{"formula": "C", "case": "nanosheet", "xc": "hybrid DFT (HSE06)", "remark": "doubtful", "vacuum work function [eV]": 4.31}
{"formula": "S2V", "case": "nanosheet", "xc": "DFT (PBEsol)", "vacuum work function [eV]": 5.96}
{"formula": "HfSTe", "case": "nanosheet, parallel-stacked bilayer, Te on top of Hf", "xc": "DFT (LDA)", "remark": "doubtful", "vacuum work function [eV]": 5.21}
{"formula": "S2Ta", "case": "nanosheet", "xc": "optB86b-vdW", "vacuum work function [eV]": 6.06}
{"formula": "TiS2", "case": "sheet, two layers, parallel, S over Ti", "xc": "PBE+D3(BJ)", "vacuum work function [eV]": 5.83}
{"formula": "Br2Fe", "case": "nanosheet, bilayer, parallel stacking, Br above subsurface Br", "xc": "rev-vdW-DF2", "vacuum work function [eV]": 5.42}